Calculated properties

Within HSE06, a Cl atom occupying an O lattice site (Cl_{O}) in GaI₃O₉ (space group #173) (6c lattice site at (0.05, 0.22, 0.89) in reduced coordinates) is found to have a (+/0) level relative to the valence band maximum of 2.89 eV, a (+/0) level's depth below the conduction band minimum of 2.02 eV, a (0/-) level relative to the valence band maximum of 2.93 eV and a (0/-) level's depth below the conduction band minimum of 1.97 eV.

A N atom occupying a Se lattice site (N_{Se}) in GeIrSe (space group #4) (2a site at (0.34, 0.26, 0.94)) was studied in r²SCAN with HSE06 band edges (remark: further charges may be stable), where its (0/-) level relative to the valence band maximum equals 0.26 eV and its (0/-) level's depth below the conduction band minimum equals 1.10 eV.

A P vacancy (V_{P}) in AsP₅ (space group #8) (2a site at (0.04, 0, 0.49)) was studied in r²SCAN+rVV10 with HSE06 band edges, where its (0/-) level relative to the valence band maximum equals 0.05 eV and its (0/-) level's depth below the conduction band minimum equals 0.72 eV.

Al on Si's site next to a vacancy of Si in diamond cubic Si (space group Fd-3m) was studied in r²SCAN (remark: at or just beyond a band edge in HSE06), where its (2-/3-) level relative to the valence band maximum equals 0.97 eV.